Calculated properties

formula, space group, functional, energy of formation [eV/atom]
GaPdMg2O6, R3, r²SCAN, -1.80
Ta5RuGe2, P-4m2, HSE06, -0.37
Zn2Mg5Se3Te4, R3m, HSE06, -1.05
Cr4Zn2CAs, P-3m1, PET-OMat-S (machine-learned potential), 0.14